DFT results

Task: estimate the PBEsol result for Si: silicon with 1 C, 1 O and 1 H added, in charge state −1, structure eaf86b.
Answer: ΔE vs. initial structure -2.34 eV